Within ωB97M-V//ωB97X-D3(BJ), the gas-phase protolysis SiCl4 + HBr → SiBrCl3 + HCl (remark: this method missed its lab check on activation energies) is found to have an activation enthalpy at 298 K (from separated reactants, singlet path) of 171.9 kJ/mol.

an N vacancy plus F close to the interface between Si₃N₄ and a polar face of Al₀.₂₅Ga₀.₇₅N (3.9 Å from interface 1 on the Al₀.₂₅Ga₀.₇₅N side, metal-face Al₀.₂₅Ga₀.₇₅N(0001) in contact with Si₃N₄) was studied in DFT (r2SCAN) (remark: one site in one model; a metastable level in HSE06; the same calculation in HSE06 missed its lab check), where its transition level above valence band of Al0.25Ga0.75N (+2/+1) equals 2.24 eV and its transition level above valence band of Al0.25Ga0.75N (+1/0) equals 1.91 eV.

A C atom (bonded to 3 H and Si) of intact adsorbed SiMe(NMe2)3 on clean Cu(111) surface (θ = 1.14 nm⁻²) was studied in r²SCAN on r²SCAN+rVV10 geometries (remark: the hole is probably overscreened in this small cell), where its Bader charge of C (with the core hole, counting its charge) equals -1.47 e and its adsorbate's gain of Bader electrons with the core hole (which overstates the charge transfer) equals 0.43.

Zr_Ta at the 71° mixed 1/2⟨111⟩ dislocation in Ta (tantalum metal) (space group Im3̄m, No. 229) (Burgers vector b = 1/2⟨111⟩, ξ = ⟨111⟩, glide on (110), linear defect density of 1 per 8.5 Å) was studied in DFT (PBEsol) (remark: the same calculation in r2SCAN missed its lab check), where its binding energy to the dislocation (positive if they attract) equals 0.55 eV.